Computed values

| Crystal | Space group | Method | Field gradient Vzz (Cu) [×10²¹ V/m²] | Field gradient's asymmetry (Cu) | Quadrupole coupling size (Cu) [MHz] | Highest NQR line (Cu) [MHz] |
|---|---|---|---|---|---|---|
| Cr3CuO8 | C2/m | r²SCAN+U | 2.26 | 0.95 | 12.0 | 6.87 |